Q: What does rev-vdW-DF2 give for the reaction MoO2(acac)2* → MoO(acac)2* + O* on Mo(110) precovered with 14.3 Zn per nm² (1.75 nm² cell, acac: acetylacetonate)?
A: The transition-state Mo–O bond length for the bond being broken is 2.74 Å, the absolute value of the transition-state imaginary frequency, frozen slab is 40 cm-1, the net atomic Bader charges summed over the adsorbate in the transition state is -1.60 e and the ZPE correction to the forward barrier is -0.02 eV.